Calculated properties

r2SCAN with half a core hole run on In-Ga-Zn oxide (amorphous, 2:3:1 metal atomic ratio), O atom (neighbours Ga at 1.84 Å (which has 5 O), Ga at 1.84 Å (4 O)), defect-free, quenched sample 7, 1 eV broadening, energy scale calibrated to ZnO's measured peak (remark: such values missed their lab check; a learned potential made the glass) finished: O K-edge XANES onset energy at σ = 0.25 Mb = 531.69 eV, center of gravity of the O K-edge absorption from 528 to 548 eV = 538.81 eV, position of the 1st of 4 absorption peaks at the O K edge = 534.1 eV, O K-edge absorption peak energy (2nd of 4 peaks) = 537.8 eV, energy of the 3rd of 4 peaks in the O K-edge XAS spectrum = 540.0 eV, location of the 4th of 4 maxima in the O K-edge absorption cross-section = 545.6 eV
r2SCAN with a full core hole run on amorphous Ga-Zn oxide (Ga:Zn = 2:1), O atom (neighbours Ga at 1.80 Å (which has 4 O), Zn at 1.91 Å (4 O), Ga at 1.99 Å (5 O)), defect-free, quenched sample 3, 1 eV broadening, energy scale calibrated to ZnO's measured peak (remark: such values missed their lab check; a learned potential made the glass) finished: O K-edge XANES onset energy at σ = 0.25 Mb = 532.02 eV, center of gravity of the O K-edge absorption from 528 to 548 eV = 538.94 eV, position of the 1st of 4 absorption peaks at the O K edge = 534.1 eV, O K-edge absorption peak energy (2nd of 4 peaks) = 536.5 eV, energy of the 3rd of 4 peaks in the O K-edge XAS spectrum = 539.6 eV, location of the 4th of 4 maxima in the O K-edge absorption cross-section = 543.9 eV
LAK with a full core hole on r2SCAN geometries run on a-GaZnO (Ga:Zn = 5:1), O atom (neighbours Ga at 1.81 Å (which has 4 O), Ga at 1.88 Å (4 O), Ga at 1.88 Å (5 O)), defect-free, quenched sample 5, 1 eV broadening, energy scale calibrated to ZnO's measured peak (remark: such values missed their lab check; a learned potential made the glass) finished: O K-edge XANES onset energy at σ = 0.25 Mb = 533.08 eV, center of gravity of the O K-edge absorption from 528 to 548 eV = 539.07 eV, position of the only O K-edge absorption peak = 536.1 eV
LAK with a full core hole on r2SCAN geometries run on Ga₂O₃ in the amorphous phase, O atom (neighbours Ga at 1.84 Å (which has 4 O), Ga at 1.84 Å (4 O), Ga at 1.90 Å (4 O)), defect-free, quenched sample 6, rearranged to a lower form, 1 eV broadening, energy scale calibrated to ZnO's measured peak (remark: such values missed their lab check; a learned potential made the glass) finished: O K-edge XANES onset energy at σ = 0.25 Mb = 533.36 eV, center of gravity of the O K-edge absorption from 528 to 548 eV = 538.87 eV, position of the only O K-edge absorption peak = 536.9 eV
LAK with a full core hole on r2SCAN geometries run on a-InGaO (In:Ga = 1:1), mean spectrum of 64 random O atoms, defect-free, 1 eV broadening, energy scale calibrated to ZnO's measured peak (remark: such values missed their lab check; a learned potential made the glass) finished: O K-edge XANES onset energy at σ = 0.25 Mb = 531.95 eV, center of gravity of the O K-edge absorption from 528 to 548 eV = 538.52 eV, position of the 1st of 2 absorption peaks at the O K edge = 534.3 eV, O K-edge absorption peak energy (2nd of 2 peaks) = 538.0 eV
r2SCAN with half a core hole run on amorphous InGaZnO4 (cooled at 270 K/ps), O atom (neighbours Ga at 1.85 Å (which has 4 O), Ga at 1.90 Å (4 O), Ga at 1.98 Å (5 O)), defect-free, quenched sample 6, 1 eV broadening, energy scale calibrated to ZnO's measured peak (remark: such values missed their lab check; a learned potential made the glass) finished: O K-edge XANES onset energy at σ = 0.25 Mb = 532.88 eV, center of gravity of the O K-edge absorption from 528 to 548 eV = 539.16 eV, position of the 1st of 4 absorption peaks at the O K edge = 534.8 eV, O K-edge absorption peak energy (2nd of 4 peaks) = 536.7 eV, energy of the 3rd of 4 peaks in the O K-edge XAS spectrum = 539.4 eV, location of the 4th of 4 maxima in the O K-edge absorption cross-section = 545.7 eV
LAK with a full core hole on r2SCAN geometries run on In-Ga-Zn oxide (amorphous, 1:2:1 metal atomic ratio), O atom (neighbours Ga at 1.84 Å (which has 4 O), Ga at 1.90 Å (5 O), In at 2.39 Å (5 O)), defect-free, quenched sample 6, 1 eV broadening, energy scale calibrated to ZnO's measured peak (remark: such values missed their lab check; a learned potential made the glass) finished: O K-edge XANES onset energy at σ = 0.25 Mb = 531.75 eV, center of gravity of the O K-edge absorption from 528 to 548 eV = 538.33 eV, position of the 1st of 2 absorption peaks at the O K edge = 535.0 eV, O K-edge absorption peak energy (2nd of 2 peaks) = 543.7 eV
r2SCAN with half a core hole run on In-Ga-Zn oxide (amorphous, 2:2:1 metal atomic ratio), O atom (neighbours Ga at 1.89 Å (which has 4 O), In at 2.13 Å (5 O), In at 2.27 Å (5 O), In at 2.32 Å (5 O)), defect-free, quenched sample 7, 1 eV broadening, energy scale calibrated to ZnO's measured peak (remark: such values missed their lab check; a learned potential made the glass) finished: O K-edge XANES onset energy at σ = 0.25 Mb = 531.85 eV, center of gravity of the O K-edge absorption from 528 to 548 eV = 538.74 eV, position of the 1st of 4 absorption peaks at the O K edge = 534.2 eV, O K-edge absorption peak energy (2nd of 4 peaks) = 537.8 eV, energy of the 3rd of 4 peaks in the O K-edge XAS spectrum = 540.0 eV, location of the 4th of 4 maxima in the O K-edge absorption cross-section = 545.6 eV
LAK with a full core hole on r2SCAN geometries run on In-Ga-Zn oxide (amorphous, 10:1:1 metal atomic ratio), O atom (of a hydroxyl; neighbours In at 2.14 Å (which has 5 O), In at 2.17 Å (6 O); H at 0.966 Å; 0.97 Å from the defect) at interstitial H (charge +1; as a hydroxyl; nearest metals In at 2.8 Å, Zn at 2.8 Å, In at 2.9 Å, Ga at 3.4 Å and In at 3.7 Å), 1 eV broadening, energy scale calibrated to ZnO's measured peak (remark: such values missed their lab check; a learned potential made the glass; includes a lasting rearrangement of the glass) finished: O K-edge XANES onset energy at σ = 0.25 Mb = 533.03 eV, center of gravity of the O K-edge absorption from 528 to 548 eV = 538.99 eV, position of the 1st of 4 absorption peaks at the O K edge = 534.7 eV, O K-edge absorption peak energy (2nd of 4 peaks) = 536.6 eV, energy of the 3rd of 4 peaks in the O K-edge XAS spectrum = 539.1 eV, location of the 4th of 4 maxima in the O K-edge absorption cross-section = 544.2 eV
LAK with a full core hole on r2SCAN geometries run on a-GaZnO (Ga:Zn = 1:2), O atom (neighbours Ga at 1.88 Å (which has 5 O), Zn at 1.97 Å (4 O), Zn at 1.98 Å (3 O), Zn at 1.98 Å (3 O); 2.61 Å from the defect) at an O vacancy (charge 0; the missing O was bonded to 1 Ga and 2 Zn; nearest metals Ga at 1.5 Å, Zn at 1.5 Å, Zn at 2.1 Å, Ga at 3.2 Å and Zn at 3.4 Å), 1 eV broadening, energy scale calibrated to ZnO's measured peak (remark: such values missed their lab check; a learned potential made the glass) finished: O K-edge XANES onset energy at σ = 0.25 Mb = 532.33 eV, center of gravity of the O K-edge absorption from 528 to 548 eV = 538.79 eV, position of the only O K-edge absorption peak = 537.1 eV
r2SCAN with a full core hole run on a-InGaO (In:Ga = 1:5), O atom (neighbours Ga at 1.86 Å (which has 4 O), Ga at 1.91 Å (4 O), Ga at 2.03 Å (4 O); 1.69 Å from the defect) at an O vacancy (charge +2; the missing O was bonded to 3 Ga; nearest metals Ga at 2.2 Å, Ga at 2.3 Å, Ga at 2.3 Å, Ga at 3.4 Å and In at 3.4 Å), 1 eV broadening, energy scale calibrated to ZnO's measured peak (remark: such values missed their lab check; a learned potential made the glass) finished: O K-edge XANES onset energy at σ = 0.25 Mb = 532.76 eV, center of gravity of the O K-edge absorption from 528 to 548 eV = 538.59 eV, position of the 1st of 2 absorption peaks at the O K edge = 534.0 eV, O K-edge absorption peak energy (2nd of 2 peaks) = 545.3 eV
r2SCAN with a full core hole run on a-InZnO (In:Zn = 1:2), O atom (neighbours Zn at 1.96 Å (which has 4 O), Zn at 2.01 Å (4 O), Zn at 2.02 Å (4 O), In at 2.13 Å (5 O)), defect-free, quenched sample 6, 1 eV broadening, energy scale calibrated to ZnO's measured peak (remark: such values missed their lab check; a learned potential made the glass) finished: O K-edge XANES onset energy at σ = 0.25 Mb = 532.15 eV, center of gravity of the O K-edge absorption from 528 to 548 eV = 538.40 eV, position of the 1st of 2 absorption peaks at the O K edge = 534.0 eV, O K-edge absorption peak energy (2nd of 2 peaks) = 539.1 eV
r2SCAN with a full core hole run on a-InZnO (In:Zn = 2:1), O atom (neighbours Zn at 1.92 Å (which has 3 O), In at 2.06 Å (6 O), In at 2.09 Å (4 O); 2.63 Å from the defect) at an O vacancy (charge +2; the missing O was bonded to 3 In; nearest metals In at 2.4 Å, In at 2.5 Å, Zn at 2.8 Å, In at 3.2 Å and In at 3.4 Å), 1 eV broadening, energy scale calibrated to ZnO's measured peak (remark: such values missed their lab check; a learned potential made the glass) finished: O K-edge XANES onset energy at σ = 0.25 Mb = 531.27 eV, center of gravity of the O K-edge absorption from 528 to 548 eV = 538.20 eV, position of the 1st of 3 absorption peaks at the O K edge = 533.1 eV, O K-edge absorption peak energy (2nd of 3 peaks) = 536.1 eV, energy of the 3rd of 3 peaks in the O K-edge XAS spectrum = 540.7 eV
r2SCAN with a full core hole run on In-Ga-Zn oxide (amorphous, 1:3:2 metal atomic ratio), O atom (neighbours Ga at 1.86 Å (which has 4 O), Zn at 1.95 Å (4 O), Zn at 1.97 Å (4 O), In at 2.32 Å (6 O)), defect-free, quenched sample 7, 1 eV broadening, energy scale calibrated to ZnO's measured peak (remark: such values missed their lab check; a learned potential made the glass) finished: O K-edge XANES onset energy at σ = 0.25 Mb = 533.00 eV, center of gravity of the O K-edge absorption from 528 to 548 eV = 538.68 eV, position of the 1st of 3 absorption peaks at the O K edge = 535.3 eV, O K-edge absorption peak energy (2nd of 3 peaks) = 538.1 eV, energy of the 3rd of 3 peaks in the O K-edge XAS spectrum = 544.2 eV
r2SCAN with half a core hole run on a-InGaO (In:Ga = 2:1), O atom (neighbours Ga at 1.85 Å (which has 4 O), In at 2.14 Å (5 O), In at 2.32 Å (6 O), In at 2.33 Å (6 O)), defect-free, quenched sample 6, 1 eV broadening, energy scale calibrated to ZnO's measured peak (remark: such values missed their lab check; a learned potential made the glass) finished: O K-edge XANES onset energy at σ = 0.25 Mb = 531.90 eV, center of gravity of the O K-edge absorption from 528 to 548 eV = 538.72 eV, position of the 1st of 3 absorption peaks at the O K edge = 533.4 eV, O K-edge absorption peak energy (2nd of 3 peaks) = 536.5 eV, energy of the 3rd of 3 peaks in the O K-edge XAS spectrum = 538.8 eV
r2SCAN with a full core hole run on In-Ga-Zn oxide (amorphous, 1:1:4 metal atomic ratio), O atom (of those within 4 Å) whose 1s level changes most at an O vacancy (charge +2) (remark: such values missed their lab check; a learned potential made the glass; some sites include a lasting rearrangement of the glass) finished: photon energy at which the O K-edge absorption cross-section rises to 0.25 Mb (mean of the 4 sites where the absorber is bonded to 4 Zn, 1 eV broadening, calibrated on the experimental ZnO peak) = 531.89 eV, mean O K-edge centroid energy for 24 sites (528–548 eV window, 1 eV broadening, calibrated against the experimental ZnO peak) = 538.45 eV, normalized first moment of the O K-edge XAS over 528–548 eV (1 eV broadening, energy axis aligned to the experimental ZnO peak, lowest of 24 sites) = 537.81 eV, O K-edge absorption centroid (528–548 eV, 1 eV broadening, calibrated to the measured ZnO peak, maximum over 24 sites) = 538.87 eV, dispersion (1 s.d.) of oxygen K-edge X-ray absorption centroids across 24 sites = 0.22 eV, centroid of the O K-edge X-ray absorption spectrum from 528 to 548 eV, broadened by 1 eV, aligned to the experimental peak of ZnO and averaged over the 4 O sites coordinated by 1 Ga and 3 Zn = 538.51 eV